First-principles data

When an O atom (bonded to 2 In and 2 Zn; 2.23 Å from the defect) at an O vacancy (charge +2; the missing O was bonded to 2 In and 2 Zn; nearest metals In at 2.0 Å, Zn at 2.5 Å, In at 2.6 Å, Zn at 3.1 Å and Zn at 3.3 Å) in amorphous InGaZnO4 of low density (5.53 g/cm³) is calculated with DFT-r2SCAN (remark: such values missed their lab check; a learned potential made the glass; includes a lasting rearrangement of the glass), the ¹⁷O quadrupole coupling C_Q (eQV_zz/h) is -2.44 MHz and the quadrupolar asymmetry parameter η_Q is 0.27.